DFT results

single Mo adatom on the Cu(100) surface whose outermost layer is one-quarter Au by RPBE (remark: not checked against measurements; the adatom is metastable, as it's lower once it enters or rearranges the surface; the added element's arrangement is assumed) → minimum activation energy for surface diffusion by hopping 0.453 eV, activation barrier for atomic exchange between the adatom and the surface layer 0.416 eV